Computed values

| formula | symmetry | system | method | remark | result |
|---|---|---|---|---|---|
| AlN | - | complex of aluminum-site yttrium and a missing nitrogen atom (Y_Al–V_N), charge +1, atom: Al with 3 N at 1.84 to 1.89 Å, 2.0 Å from the defect | PBEsol ΔSCF on r2SCAN geometries | such values missed their lab check, which had only other elements | core-level Al 2p binding-energy shift (relative to the perfect crystal) 0.56 eV |
| the reaction CH3CH(CH3)N* → CH3CH(CH2)N* + H* on Co/Si-terminated CoSi2(110) | - | - | optB88-vdW//rev-vdW-DF2 | the same calculation in rev-vdW-DF2 missed its lab check | activation barrier from the adsorbed reactant 1.25 eV |
| amorphous Ga-Zn mixed oxide with a molar Ga-to-Zn ratio of 2:1 | - | Ga atom (neighbours O at 1.80, 1.88 and 1.99 Å; H at 1.79 Å; nearest metal Zn at 2.70 Å; 1.7 Å from the defect) at an O vacancy holding one H (charge 0; as H on metal; the missing O was bonded to 3 Ga; nearest metals Ga at 1.7 Å, Ga at 2.0 Å, Ga at 2.0 Å, Zn at 3.5 Å and Ga at 3.5 Å) | LAK on r2SCAN geometries | a learned potential made the glass; this form is never the stable one in HSE06 | net s spin on the atom (in its PAW sphere) 0.025 electrons; net p spin on the atom (in its PAW sphere) 0.029 electrons; net d spin on the atom (in its PAW sphere) 0.012 electrons |
| 4H-SiC | P63mc | Si on C's site next to interstitial O, 4H polytype, charge +1, spin 1/2, on the quasi-cubic site of C, about C1 symmetry, nucleus: Si with 4 C at 1.87 to 1.89 Å, 4.63 Å from the atom with the most spin | r2SCAN on HSE06 geometries | this charge is never the stable one | net spin on the atom (in its Voronoi cell) 0.044 electrons |
| TaN | P6̄m2, #187 | vacancy-mediated tin diffusion, substituting for N, as a complex with a vacant N site | r²SCAN | not checked against measurements; a structure wasn't relaxed in its final electronic state; activation energies built on it missed their lab check | migration barrier (within the (001) plane) 4.74 eV; upper bound on the migration barrier (in all three dimensions) 5.87 eV; top of the highest hop in which the guest moves (above the lowest guest-vacancy pair) 3.77 eV |
| amorphous In-Zn mixed oxide with a molar In-to-Zn ratio of 1:2 | - | O atom (bonded to 3 In and 1 Zn; 2.37 Å from the defect) at an O vacancy with two H 4.1 and 4.2 Å away (charge 0; as two H on metals; the missing O was bonded to 4 In; the metals nearest to the vacant site are In at 2.3 Å, In at 2.6 Å, In at 2.6 Å, In at 2.8 Å and Zn at 3.0 Å) | HSE06 on r2SCAN geometries | such values missed their lab check; a learned potential made the glass | quadrupole coupling C_Q of ¹⁷O 3.21 MHz |
| MoSi₂ | I4/mmm, #139 | unsupported (110) film with a thickness of 1.13 nm, made, thickness: 5 atomic layers, adsorbate: Cl (ordered, top side only), coverage: 5.6 atoms/nm² | PBEsol on rescaled r2SCAN geometries | this method missed its lab check on elements' work functions | work function (mean of the top and bottom faces) 5.12 eV |
| *Rh(CH₂CHCH₂)(CO)₂ → *Rh(CO)₂ + *CH₂CHCH₂ on RhAl(110) (Al/Rh-terminated, Rh precoverage 15.8 nm⁻²) | - | cell cross-section 1.01 nm^2 | harmonic transition-state theory on r2SCAN+rVV10//rev-vdW-DF2 | the same calculation in rev-vdW-DF2 missed its lab check on clean surfaces' barriers; the saddle is mainly another motion than the bond's breaking; may be too fast, as any rise to the separated fragments isn't counted | log10 of the reaction probability per collision from the gas (300 °C) 0.0 |
| monoclinic HfO2 | P21/c | Zr on Hf's site next to Zr on Hf's site, charge -1, spin 1/2, about C1 symmetry, nucleus: Hf with 7 O at 2.04 to 2.26 Å, 3.56 Å from the atom with the most spin | PBEsol on HSE06 geometries | - | net spin on the atom (in its Voronoi cell) 0.015 electrons |
| clean nickel (111) surface | - | ordered monolayer of the thiol C6H6S (R-SH → RS* + ½ H2, R = phenyl), grafting density 3.21 molecules/nm², 1 per simulation cell | r2SCAN+rVV10 on rev-vdW-DF2 geometries | not checked against measurements; a ring has leant over, and binds through its carbons | reaction energy per molecule (from the uncoated surface and the gas, negative if favourable) -2.25 eV |
| additional silver atom in the amorphous Al₂O₃ matrix | - | q = +1, cell-to-cell mean | r²SCAN | a learned potential made the glass | Bader charge of Ag (at the transition state of migration) 0.50 e; net spin moment (at the transition state of migration) 0.0 μB; distance from Ag to its nearest atom (at the transition state of migration) 2.09 Å; strain energy of the glass (at the transition state of migration) 2.08 eV |
| Ga-on-Si substitutional defect near the amorphous SiO₂/amorphous InGaZnO₄ heterointerface | - | distance to interface 2 = 0.3 Å, in a-SiO₂, O coordination number 4 | TASK | one site in one model; shallow levels aren't counted | stable charge across the gap of amorphous InGaZnO4 -1 e |
| the gas-phase insertion CrO2Cl2 + SiF2 → CrO2(SiClF2)Cl | - | - | ωB97X-D3(BJ) | - | Cr-Cl distance (reacting bond in the first reactant) 2.11 Å; Cr-Cl Mayer bond order (reacting bond in the first reactant) 1.05; Hirshfeld charge on the Cr in the first reactant 0.70 e |
| Aurivillius-phase SrBi2Ta2O9 | Cmc21 | interstitial B | HSE06 | a lower state may be missing; a further charge may be stable; this method missed its lab check | highest stable charge 3 e; lowest stable charge 0.00 e |
| additional sodium atom in the amorphous Ru₄₆W₂₈N₂₆ matrix | - | atom relaxed after insertion at the largest voids, unweighted mean over sites | r²SCAN | a learned potential made the glass | Bader charge of Na (at the easiest hop's saddle) 0.79 e; Bader volume of Na (at the easiest hop's saddle) 6.7 Å³; magnetic moment of Na (at the easiest hop's saddle) 0 μB; distance from Na to its nearest atom (at the easiest hop's saddle) 2.15 Å |
| SiH₄* → SiH₃* + H* on Ru(101̄5) precovered with 5.9 Si/nm² | - | cell cross-section 1.35 nm^2 | harmonic transition-state theory on r2SCAN+rVV10//rev-vdW-DF2 | the same calculation in rev-vdW-DF2 missed its lab check on clean surfaces' barriers; no saddle was found on the path | log10 of the backward rate constant in s⁻¹ (300 °C, per site at unit coverages) 2.6; log10 of the reaction probability per collision from the gas (300 °C) 0.0 |
| interstitial hydrogen near the interface between GeO₂ and Ge(001) | - | 2.5 Å into the Ge from interface 2, bonded to 1 O at charge +1, bonded to 1 Ge at charge -1, Fermi level at the VBM of Ge, against H2 molecules | HISS | one site in one model; includes a wider rearrangement of the stack; not converged with the cell's size; its depth differs with its charge; not checked against measurements | formation energy (charge +1) 1.00 eV |
| bare rutile SnO2(110) | - | ordered monolayer of the phosphonic acid C6H6F9O3P (R-PO(OH)2 → RPO3H* + H*, R = 1H,1H,2H,2H-perfluorohexyl, H* on a surface anion), 1.86 molecules per nm², 2 per cell | optB88-vdW on rev-vdW-DF2 geometries | this kind of calculation missed its lab check; sensitive to the slab's thickness; such changes were mostly too negative; protons moved, so the layer isn't quite the equation's product | change in work function on coating (the step in the vacuum level, with no band bending) -0.06 eV |
| Si | Fd3̄m, #227 | substitutional Ni on the Si site at the core of a vacancy-type Frank partial, Burgers vector 1/3⟨111⟩, line along ⟨110⟩, fault plane (111), core structure: 5/7 ring, with every atom fourfold, one defect per 15.4 Å of line | r²SCAN | - | distance from Ni to its nearest atom (in the bulk, charge -1) 2.25 Å; Löwdin charge of Ni (in the bulk, charge -1) 0.61 e; Hirshfeld moment of Ni (in the bulk, charge -1) 1.00 μB |
| monoclinic Ga₂O₃ | - | complex of gallium-site beryllium and gallium-site hafnium (Be_Ga–Hf_Ga), charge +1, spin 1/2, on the Ga site with 4 O at a mean 1.84 Å and the Ga site with 6 O at a mean 2.00 Å, about C1 symmetry, nucleus: O with 1 Be at 1.87 Å and 2 Ga at 2.11 Å, with the most spin | r2SCAN on HSE06 geometries | in a test radical the isotropic part was over 25% off the all-electron value | isotropic ¹⁷O hyperfine coupling a -102 MHz; axial ¹⁷O hyperfine coupling b (A∥ = a + 2b) -124 MHz |
| amorphous GeS2 | - | reaction Ge-S + H2S → Ge-SH + H-S of one molecule with one Ge-S bond, at one 2.15 Å bond picked for a low transition state, with the attacked Ge bonded to 3 S, and the leaving S to 2 Ge at an angle of 105° to the bond | rev-vdW-DF2 on r2SCAN+rVV10 geometries | the same calculation in r2SCAN+rVV10 missed its lab check on reaction energies; a learned potential made the glass; the attacked bond doesn't fully break | reaction energy (from the free gas and the empty glass, negative if favourable) -0.86 eV |
| reaction AlH3(N(CH3)3)* → AlH3* + N(CH3)3* on Al-terminated RuAl(100) precovered with 5.6 Cl per nm² | - | cell cross-section 1.07 nm^2 | harmonic transition-state theory on r2SCAN+rVV10//rev-vdW-DF2 | the same calculation in rev-vdW-DF2 missed its lab check on clean surfaces' barriers; the search may have missed a lower arrangement of the layer; no saddle, and the path may rise further; may be too fast, as any rise to the separated fragments isn't counted | log10 of the forward rate constant in s⁻¹ (200 °C) -0.7; log10 of the forward rate constant in s⁻¹ (300 °C) 1.9; log10 of the forward rate constant in s⁻¹ (400 °C) 3.8; log10 of the reaction probability per collision from the gas (300 °C, if the layer doesn't block it) 0.0 |
| N dangling bond bonded to three Al in the Al₂O₃/Al₀.₂₅Ga₀.₇₅N(0001) interfacial region | - | 1.1 Å into the Al0.25Ga0.75N from interface 2, the N face, (000-1), of Al0.25Ga0.75N against Al2O3, total charge 0, reaction: N-H + H′2 → N-H′ + HH′ | r2SCAN + harmonic transition-state theory | one path at one site in one model; only H's modes are counted; no tunnelling; not checked against measurements | kinetic isotope effect on the forward rate, hydrogen over deuterium (at 125 °C) 4.0; kinetic isotope effect on the forward rate, hydrogen over deuterium (at 400 °C) 2.8; kinetic isotope effect on the reverse rate, hydrogen over deuterium (at 125 °C) 4.0; kinetic isotope effect on the reverse rate, hydrogen over deuterium (at 400 °C) 2.8 |
| In₂O₃ (bixbyite), (111) surface, no adsorbates | - | reaction InCl3(N2H4)* + N2H4(g) → InCl3(N2H4)2* at a top In atom (originally bonded to 5 O), 1.78 nm^2 surface supercell | ωB97M-V//r2SCAN+rVV10 | not checked against measurements; a state may be metastable | reaction energy of the ligand's uptake -1.54 eV |